DFT results

Dissolved Pd in NbC (space group Fm-3m) (rich limits set by the pure elements or spontaneous vacancies, ignoring other compounds) was studied in optB86b-vdW on r2SCAN geometries (remark: not checked against measurements; this route is in doubt), where its equilibrium activation energy of diffusion as an interstitial, from its most stable site (Nb-rich) equals 6.72 eV and its equilibrium activation energy of diffusion as an interstitial, from its most stable site (C-rich) equals 6.60 eV. Within r2SCAN, Pt solute in orthorhombic dinickel silicide (space group Pnma) (chemical-potential range limited by precipitation of the pure elements or by vacancies forming spontaneously, without other compounds as competing phases) (remark: not checked against measurements; this route is in doubt) is found to have an equilibrium activation energy of diffusion as an interstitial, from its most stable site (Ni-rich) of 4.36 eV and an equilibrium activation energy of diffusion as an interstitial, from its most stable site (Si-rich) of 5.15 eV.